Calculated properties

* CsCo2P2 [No. 139], +1.6% [001] uniaxial strain, lateral dimensions fixed: LDA electronic density of states near the Fermi level (within about 0.2 eV) 0.526 states/eV per atom
* Ba2SnNbO6 [No. 225], using the Ba2SnBiO6 cell parameters: OFR2 electronic density of states near the Fermi level (within about 0.2 eV) 0.181 states/eV per atom